Computed values

| Crystal | Space group | Method | Total magnetic moment per atom [μB per atom] |
|---|---|---|---|
| ZnCuYAs2 | P3m1 | HSE06 | 0.00 |